compound	space group	system	functional	remark	result
LuS	F-43m	-	DFT (PBE)	-	density of states within about 0.2 eV of the Fermi energy 0.467 states/eV per atom; average Fermi velocity 6.166 10⁵ m/s
SiGe	I-4m2	-	DFT (PBE)	-	density of states within about 0.2 eV of the Fermi energy 0.373 states/eV per atom; average Fermi velocity 13.09 10⁵ m/s
Ge7Sn	Cm	-	PBE+D3	doubtful	density of states within about 0.2 eV of the Fermi energy 0.042 states/eV per atom
AlCuAg	P3m1	-	DFT (PBE)	-	density of states within about 0.2 eV of the Fermi energy 0.312 states/eV per atom; average Fermi velocity 9.353 10⁵ m/s
Al3Zn2Ni5	P4/mmm	under biaxial strain of +2% in the (100) plane	DFT (PBE)	-	density of states within about 0.2 eV of the Fermi energy 0.491 states/eV per atom; strain energy 3.082 meV atom⁻¹; avg. in-plane stress (+ = tension) 2.567 GPa
MoTaS4	P-6m2	(0001) biaxial strain, ε∥ = +3.6%, ε⊥ = 0	PBE+D3(BJ)	-	density of states within about 0.2 eV of the Fermi energy 0.414 states/eV per atom; strain energy 35.66 meV atom⁻¹; avg. in-plane stress (+ = tension) 8.495 GPa
Ga2Li2Se3Te	P3m1	at the lattice parameters of In2Ga2Se3Te	PBE+D3(BJ)	-	density of states within about 0.2 eV of the Fermi energy 0.411 states/eV per atom
ZrSrC2I2	Cm	under biaxial strain of +2.4% in the (001) plane	DFT (PBEsol)	-	density of states within about 0.2 eV of the Fermi energy 0.331 states/eV per atom
Mn4ScNaAs4	C2/m	under biaxial strain of +2% in the (010) plane	DFT (PBEsol)	-	density of states within about 0.2 eV of the Fermi energy 0.636 states/eV per atom; DOS spin polarization near EF -21.94 %; maximum site-projected spin moment 1.957 μ_B; strain energy 3.674 meV atom⁻¹; avg. in-plane stress (+ = tension) 1.619 GPa
YAuO2	P4mm	at the lattice parameters of AuInO2	r2SCAN meta-GGA	-	density of states within about 0.2 eV of the Fermi energy 0.317 states/eV per atom; average Fermi velocity 2.250 10⁵ m/s
W3TaN4	Amm2	(001) biaxial strain, ε∥ = +2%, ε⊥ = 0	DFT (PBE)	-	density of states within about 0.2 eV of the Fermi energy 0.502 states/eV per atom; strain energy 21.90 meV atom⁻¹; avg. in-plane stress (+ = tension) 16.11 GPa
InSb	Pmmn	under biaxial strain of +1% in the (100) plane	r2SCAN meta-GGA	-	density of states within about 0.2 eV of the Fermi energy 0.619 states/eV per atom; average Fermi velocity 7.948 10⁵ m/s
Sn2CuPd3	Immm	-	r2SCAN meta-GGA	-	density of states within about 0.2 eV of the Fermi energy 0.376 states/eV per atom
Ga2CoRe3V2	R3m	at the lattice parameters of V2Mn3CoGa2	DFT (PBEsol)	-	density of states within about 0.2 eV of the Fermi energy 0.576 states/eV per atom
BiBa4Sb	I4mm	under biaxial strain of -3% in the (001) plane	DFT-LDA	doubtful	density of states within about 0.2 eV of the Fermi energy 0.744 states/eV per atom
FeCo2Mn	Pmmm	-	DFT (PBEsol)	-	density of states within about 0.2 eV of the Fermi energy 1.281 states/eV per atom; average Fermi velocity 2.544 10⁵ m/s; DOS spin polarization near EF 20.97 %; maximum site-projected spin moment 1.873 μ_B